Calculated properties

Within r²SCAN+rVV10, WSi₂N₄ in R3m is found to have a formation energy of -1.17 eV/atom. Within DFT (r2SCAN), Sn₂ZrHf₂Rb₄O₁₂ in P3̄m1 is found to have a formation energy of -2.60 eV/atom. GaRbSe₃ in C2/m was studied in r²SCAN+rVV10, where its formation energy equals -0.86 eV/atom. Within hybrid DFT (HSE06), Nb₆Ba₄O₁₉ in I23 is found to have a formation energy of -2.94 eV/atom. Within r²SCAN+rVV10, Cd₂Ca₃O₅ in Immm is found to have a formation energy of -2.50 eV/atom. Within r²SCAN+rVV10, Sn₁₅In₃₂MoTe₁₆ in P4̄ is found to have a formation energy of -0.13 eV/atom. Within DFT (r2SCAN), NiFeTa₂Ge₂ in I4̄2d is found to have a formation energy of -0.37 eV/atom. Within DFT (r2SCAN), β-hafnium nitride bromide is found to have a formation energy of -1.91 eV/atom. Within r²SCAN+D4, ScTe₂ in P3̄m1 is found to have a formation energy of -1.04 eV/atom. SnBa₃O₄ in Pmn2₁ was studied in hybrid DFT (HSE06), where its formation energy equals -2.26 eV/atom. Mo₄LaPb₃O₁₅N in P1 was studied in r²SCAN+rVV10, where its formation energy equals -2.13 eV/atom. ZnDyAsO in R3̄m was studied in hybrid DFT (HSE06), where its formation energy equals -1.95 eV/atom. Within r²SCAN+rVV10, Al₂Te₅ in C2/c is found to have a formation energy of -0.37 eV/atom. Within r²SCAN+rVV10, Ta₄CsSi₈N₁₆ in P6̄m2 is found to have a formation energy of -1.28 eV/atom. Cs₈Mo₃O₁₆As in P1̄ was studied in r²SCAN+U, where its formation energy equals -2.07 eV/atom. Within DFT (r2SCAN), Tc₃ReO in P3̄m1 is found to have a formation energy of -0.48 eV/atom. NaGa5S8 in P-4 was studied in r²SCAN+rVV10, where its formation energy equals -0.85 eV/atom. Within hybrid DFT (HSE06), orthorhombic indium molybdate is found to have a formation energy of -1.89 eV/atom. Sr₄GeSi₃O₁₆H₈ in C2 was studied in DFT (r2SCAN), where its formation energy equals -2.32 eV/atom. Ni2GeAs in P-6m2 was studied in DFT (LDA), where its formation energy equals -0.37 eV/atom. GaLaN in Cmcm was studied in r²SCAN+rVV10, where its formation energy equals -1.15 eV/atom. Ag₆Ca₃As₄S₁₂ in R3 was studied in DFT (r2SCAN), where its formation energy equals -0.71 eV/atom. Within DFT (r2SCAN), PbHg₃ in Cmcm is found to have a formation energy of 0.02 eV/atom. Zn₅Tl₂Te₆ in Pm was studied in r²SCAN+rVV10, where its formation energy equals -0.46 eV/atom. Within DFT (r2SCAN), BeNi7Se15S in Cm is found to have a formation energy of -0.32 eV/atom. Within DFT (r2SCAN), Ni₄ScSi in Cccm is found to have a formation energy of -0.55 eV/atom. NbGeB in Cmcm was studied in DFT (r2SCAN), where its formation energy equals -0.44 eV/atom. Au₅Li in P6/mmm was studied in DFT (r2SCAN), where its formation energy equals -0.15 eV/atom. Within DFT (r2SCAN), MoVTiN₃ in R3 is found to have a formation energy of -1.27 eV/atom. Within DFT (r2SCAN), Ti₃Sc₆C₇ in P3̄1m is found to have a formation energy of -0.69 eV/atom. KS₆ in C2 was studied in r²SCAN+rVV10, where its formation energy equals -0.33 eV/atom. When CuSeO4 (phase not stated) is measured, the formation enthalpy is -0.82652 eV/atom (298 K). Within r²SCAN+U+rVV10, CuSeO4 in P-1 is found to have a formation energy of -0.76 eV/atom.